formula & symmetry & system & method & binding energy EB (E_VBM = 0) [eV] & BE shift [eV] & initial-state shift [eV] & relaxation contribution to the binding energy shift [eV] \\
\hline
BaGe4O9 (barium tetragermanate) & P321, no. 150 & O 1s core electrons, reference: IrO2, in space group 136 & r²SCAN & 528.66 & -1.34 & -3.45 & 2.11 \\